First-principles data

Calculations on interstitial lithium neighboring an indium dopant on a hafnium site ($\mathrm{Li_{i}}$–$\mathrm{In_{Hf}}$) in monoclinic hafnium dioxide (charge +1, spin 1/2, about C1 symmetry, nucleus: Hf with 7 O at 2.05 to 2.24 Å, 3.56 Å from the atom with the most spin) with DD-PBE0 on HSE06 geometries (remark: the isotropic part lacks core polarization) yield an isotropic hyperfine coupling constant of ¹⁷⁷Hf of -11.6 MHz and a dipolar ¹⁷⁷Hf hyperfine coupling constant T (A∥ = a$_{iso}$ + 2T) of -0.45 MHz.